When Ge dangling bond back-bonded to three Ge atoms, plus added F, near the nitrided GeO2/Ge(001) interface (0.9 Å into the Ge from interface 2) is calculated with HISS (remark: one site in one model; the site was built around H, so may be tight; a lower structure may be missing; not checked against measurements), the E_b(F) at constant q = 0 (vs. free F atom, E_b > 0 means bound) is 4.41 eV, the F binding energy with respect to the isolated atom, Fermi energy at the valence-band edge of Ge (positive if binding is favourable) is 4.41 eV, the binding energy E_b with respect to a free F atom (E_F at Ge mid-gap, E_b > 0 if bound) is 4.26 eV and the E_b vs. free F atom (E_F = E_C of Ge, positive if bound) is 3.79 eV.
When the band of the bend of OH bonded to Si (mixed with the motion of the slab's own bonds; the lower in wavenumber of 2 such; one mode per cell) at the reacting site before the step O-H* + SiCl4 → O-SiCl3* + HCl on SiO2 (amorphous, surface OH: 4.1 nm⁻²) (1.5 nm² cell) is calculated with rev-vdW-DF2 (remark: not checked against measurements; one small patch, and a learned potential made the glass; less sure, as it couples to atoms that were held), the infrared intensity per cell for polarization perpendicular to the surface is 20 km/mol.